DFT results

HSE06 on r²SCAN geometries predicts that a Ga atom (bonded to 4 O; 3.50 Å from the defect) at interstitial H (charge -1; as a hydroxyl; nearest metals In at 2.3 Å, Ga at 2.5 Å, Ga at 2.6 Å, Ga at 2.7 Å and Zn at 3.0 Å) in amorphous InGaZnO_x (In/Ga/Zn molar ratio 2/3/1) (remark: such values missed their lab check; a learned potential made the glass; metals trap two of the electrons, and in HSE06 such forms are almost never as stable as charge +1; includes a lasting rearrangement of the glass; the sign means little, as η is near 1) has a quadrupole coupling C_Q of ⁷¹Ga of -20.2 MHz.